DFT results

crystal	space group	case	method	remark	result
SiC	F-43m, cubic	Sc_Si at the C core of the 90° Shockley partial dislocation, Burgers vector 1/6⟨112⟩, line along ⟨110⟩, glide plane (111), core structure: glide set, with the double-period reconstruction, one defect per 12.3 Å of line	r²SCAN	-	distance from Sc to its nearest atom (in the bulk, charge -1) 2.10 Å; Löwdin charge of Sc (in the bulk, charge -1) 1.04 e
single Sc impurity in hydrogenated a-SiC with 42% H	-	charge 0, mean over cells' lowest sites	r²SCAN	this method missed its lab check; the glass is a bond-switching model; charge or spin leaves the guest in some cells	distance from Sc to its nearest atom 2.03 Å